Task: estimate the r2SCAN meta-GGA result for ClLaNb₂O₇Zn (#123).
Answer: CBM effective mass 0.54 m0

Q: What does r2SCAN meta-GGA give for Hf₄Ru₅Zn (#123)?
A: The heat of formation is -0.71 eV per atom.

Q: What does DFT (PBEsol) give for cubic O₃SrTi (-1.2% biaxial strain in the (111) plane) (remark: doubtful)?
A: The lowest zone-center optical phonon frequency (negative if imaginary) is -52.21 cm⁻¹.

Q: What does r2SCAN+D3(BJ) give for S (C2/c)?
A: The CBM effective mass is 1.38 m0.

Q: What does TPSS give for hexagonal B₂Nb?
A: The density of states within about 0.2 eV of the Fermi energy is 0.341 states/eV per atom and the mean Fermi velocity ⟨vF⟩ is 8.163 10⁵ m/s.

Q: What does SevenNet-0 (machine-learned potential) give for Ca4Ti3O10 (I4/mmm) (remark: without LO-TO splitting)?
A: The top zone-centre optical mode is 760 cm⁻¹.

Task: estimate the r2SCAN meta-GGA result for Co₃NbNi₃Ta (#38).
Answer: heat of formation -0.20 eV per atom

Q: What does DFT (PBEsol) give for Fe₃Mn (#51) (+4.5% uniaxial strain along [100])?
A: The theoretical band gap Eg is 0.00 eV.

Task: estimate the vdW-DF-cx result for C5H3ClN2O2 (P1) (at 4 GPa) (remark: doubtful).
Answer: directional harmonic mean hole mass ⟨1/mh*⟩⁻¹ 4.641 m0

Q: What does HSE12 give for Ru2Sb3 (R-3c)?
A: The theoretical band gap Eg is 0.00 eV.

Task: estimate the r2SCAN meta-GGA result for AlMgNbRu (#216).
Answer: bulk elastic modulus 166 GPa

Task: estimate the HSE06 hybrid DFT result for ordered Sr₀.₅Ca₀.₅F₂ (#123) (-1% biaxial strain in the (001) plane).
Answer: theoretical band gap Eg 9.08 eV